DFT results

Task: estimate the LAK result for Lu2IrCo [P4/mmm] (at 5 GPa).
Answer: calculated bandgap 0.0 eV

Q: What does HISS give for Pt5Mn3 [#10] (+0.5% biaxial strain in the (001) plane)?
A: The calculated bandgap is 0.0 eV.

Task: estimate the M11 result for HfBa2STe2Se [#71] (-0.8% biaxial strain in the (010) plane).
Answer: calculated bandgap 5.4 eV

Q: What does LDA give for SnMo2TiS8 [#10] (at 4 GPa)?
A: The calculated bandgap is 0.0 eV.

Task: estimate the MGGAC result for Mo3WSe8 [#187] (-3% biaxial strain in the (0001) plane).
Answer: calculated bandgap 1.2 eV

Q: What does HSE06 give for ZnCd3MgS3Se2 [#1] (P1 order with 45% unlike pairs)?
A: The calculated bandgap is 2.2 eV.

Q: What does r2SCAN give for davemaoite (monocalcium silicate) [#221] (-1.5% biaxial strain in the (001) plane)?
A: The calculated bandgap is 5.0 eV.

Q: What does HSE06 give for In4LiY5 [#123]?
A: The calculated bandgap is 0.0 eV.